At the MACE-MPA-0 (machine-learned potential) level, ScIn2S4 (Imma) (remark: without LO-TO splitting) shows an ω_max(Γ) of 256 cm-1.

According to MACE-MPA-0 (machine-learned potential), Ba4ZrTaRu2O12 (R-3m) (+1% biaxial strain in the (0001) plane, other dimensions held) has a strain energy of 2.344 meV per atom and an average in-plane stress (tensile positive) of 2.475 GPa.

At the PBEsol+D3(BJ) level, C6H4BCl3N2Te (C2/m) (on the lattice of C6H4BCl3N2Se) shows a calculated band gap of 1.25 eV.

According to r2SCAN+D3(BJ), C2N4O4S3 (C2/c) (at p = 1.5 GPa) has an electron band mass of 2.66 m0.

At the r²SCAN level, Ni5Ag2Sn (I4/mmm) (in the unit cell of Ni5Cu2Sn) shows a calculated band gap of 0.00 eV.

According to r²SCAN, CsRbMg2Bi2 (P4mm) has a calculated minimum direct energy gap of 0.925 eV.

At the BLYP level, FeNi5Pd (Imm2) shows a magnetization M of 0.89 μ_B/atom.

At the PET-MAD-S 1.6 (machine-learned potential) level, Pb6Mg4Se4TeS5 (Pm) shows an average volume per atom of 25.2 A^3/atom.

According to CHGNet 0.3.0 (machine-learned potential), Cu2CoAlO4 (P-3m1) has a modulus of rigidity (Hill average) of 38.70 GPa, a Young's modulus (Voigt–Reuss–Hill average) of 106.5 GPa, an elastic modulus C11 of 184.9 GPa, an elastic modulus C12 of 83.23 GPa, an elastic modulus C13 of 111.0 GPa and an elastic modulus C33 of 397.6 GPa.

At the rev-vdW-DF2 level, Zr3HfSe2Te6 (P2/m) ((010)-plane biaxial strain: -1.2%) shows an average DOS within approximately ±0.4 eV of the Fermi level of 0.309 states/eV per atom, a strain energy of 1.758 meV per atom and an average in-plane stress (tensile positive) of -0.859 GPa.

According to r²SCAN, La3Pt3InGaSn (Pm) has an average volume per atom of 23.2 A^3/atom.

At the MS2 level, WPt2S4Se2 (P3m1) shows a R(589 nm) of 37.11 %, a refractive index at a wavelength of 589 nm of 3.420, an extinction coefficient at 589 nm of 1.489, a refractive index at a wavelength of 193 nm of 2.201 and an extinction coefficient at 193 nm of 1.736.

According to GGA-PBEsol, HgCd3SeTe3 (Cm) has a formation energy per atom of -0.35 eV/atom.

According to r²SCAN, CrTiSiC3 (P3m1) (in the unit cell of WTiSiC3) has a calculated band gap of 0.00 eV.

According to r²SCAN, CdVF6 (Fm-3m) (spins antiparallel between neighbouring (111) planes) has a magnetization M of 0.00 μ_B/atom.

At the HSE06 level, Ag2SrCaMg2Si2N6 (C2) shows a calculated band gap of 2.44 eV.

According to SevenNet-l3i5 (machine-learned potential), WNiAl (Cmmm) (remark: doubtful: it relaxed to a cell whose proportions differ from the given one's by over 8%) has an average volume per atom of 13.7 A^3/atom.

At the r²SCAN level, Ba2Nb3O8 (C2/m) shows an average volume per atom of 15.6 A^3/atom.

According to GGA-PBEsol, YAu4Cu2 (I4/mmm) has a formation energy per atom of -0.39 eV/atom.

At the PET-OMat-S (machine-learned potential) level, MnCo (Pnma) shows an average volume per atom of 10.4 A^3/atom.

According to PET-OMat-S (machine-learned potential), HfTiTa2Si8 (P2) (remark: without LO-TO splitting) has an ω_max(Γ) of 403 cm-1.

According to MVS, Hf2NbMo3 (R-3m) (-1% biaxial strain in the (0001) plane) has an average DOS within approximately ±0.2 eV of the Fermi level of 0.518 states/eV per atom.

In experiments on ErOs2 (MgZn2 type, P63/mmc), the saturation moment per atom is 1.8 μB (0 K). At the HSE06 level, ErOs2 (Fd-3m) shows a magnetization M of 0.92 μ_B/atom.

According to MACE-MPA-0 (machine-learned potential), InZrN2 (R-3m) has an average volume per atom of 13.0 A^3/atom.